Calculated properties

With RPBE on r2SCAN geometries, we obtain for cobalt diffusion by exchange with a vacancy in rhodium aluminide in Pm-3m (on Rh's site, paired with a vacancy of Rh) (remark: not checked against measurements) a binding energy of the solute–vacancy pair (positive values mean binding) of 0.05 eV. With r2SCAN+rVV10 with HSE06 band edges, we obtain for an Ag_Mo center in rhombohedral molybdenum disulfide (remark: such peaks were too low in GaN) a free-to-bound emission peak (radiative electron capture, initial q = 0) of 0.81 eV. Calculations on a surface Si atom (bonded to 4 O, and to N of the adsorbate; 1.4 Å below the adsorbate-free surface's top heavy atom) beside intact adsorbed ZrCp(NMe2)3 on dried a-SiO2 with strained, exposed Si atoms and 1.4 free OH groups per nm² (coverage 0.69 per nm²) with r2SCAN on r2SCAN+rVV10 geometries (remark: one small patch, and a learned potential made the glass; the surface is metastable, as it has a lower form; partly dissociated, with a bond stretched by over 18%; at best metastable, as a reacted form is lower) yield a ground-state Bader charge of Si of 3.20 e and a QTAIM charge of Si in the presence of the core hole, including the hole's charge of 3.23 e. With r2SCAN with HSE06 band edges, we obtain for a Rh_Mg center in rutile magnesium fluoride (in the growth that favours it most, with chemical potentials relative to the elements of 0 eV for Rh and -6.68 eV for Mg) (remark: an unsure finite-size correction; not checked against measurements) a defect formation energy ΔH_D,q (q = +2, E_F = E_V) of -4.53 eV and a defect formation energy ΔH_D,q (q = -3, E_F = E_V) of 27.68 eV. With PBEsol on rescaled r2SCAN geometries, we obtain for a free-standing 0.86 nm diameter [110] nanowire of Al3Ti in I4/mmm (D022 structure, 20 atoms per repeat, as Al15Ti5) an electronic density of states at the Fermi energy, N(E_F) of 0.777 states/(eV atom). With ωB97M-V/SMD//B3LYP-D4, we obtain for the aqueous cleavage of the Ge-Ge bond of GeH2(GeH3)-GeH3 (a cluster model of germanium) by F⁻ (no further explicit waters, etchant at 1 mol/L, direct path with no adduct) (remark: this method missed its lab check; rough, as its top isn't a saddle; with so few waters the barrier may be far off; ωB97M-V's barriers for Ge and SiGe are far above those from measured etch rates) a contribution of the gas-phase electronic energy to Δ‡G at T = 25 °C of -103.4 kJ mol⁻¹, an implicit solvation term in ΔG‡ (25 °C) of 148.6 kJ mol⁻¹, a zero-point vibrational energy (ZPVE) contribution to the Gibbs energy of activation at 25 °C of -5.1 kJ mol⁻¹, a thermal enthalpy contribution to ΔG‡ at 25 °C of 1.8 kJ mol⁻¹ and a −TΔS‡ at 25 °C of 17.3 kJ mol⁻¹. With RPBE//r2SCAN+rVV10, we obtain for the reaction O-SiH(NMe2)2* + H2O → O-SiH(NMe2)(OH)* + HNMe2 (co-reactant's ligand exchange; following O-H* + SiH(NMe2)3 → O-SiH(NMe2)2* + HNMe2; the grafted Si is bonded to one O of the surface) on amorphous InGaZnO4 with 6.9 OH per nm² (1.16 nm² cell) (remark: r2SCAN+rVV10 missed its lab check on barriers; a higher saddle may lie on the way; one patch of a glass that a learned potential made) an activation barrier, largest rise from a minimum to a saddle of 0.21 eV, an E(TS) − E(separated reactants) of -0.14 eV, an E_b,rev (largest rise from a minimum to a transition state) of 1.26 eV and an effective barrier with desorption included (largest climb from any state to a later one along the reaction path) of 0.21 eV. With HSE06 hybrid DFT, we obtain for a S_P center in ZB indium phosphide (in its lowest form at each charge) a ΔV_rel (q = +1, E_F = E_V) of 2.6 Å^3, a relaxation volume at charge +1, Fermi level at the bottom of the conduction band of 16.8 Å^3, a biaxial strain coefficient of the formation energy ((001) plane, tensile strain positive) in charge state +1, Fermi energy at the valence-band maximum of -11 meV/% and a dE^f/dε under [110] uniaxial tension, charge state +1, E_F = E_V of -5 meV/%.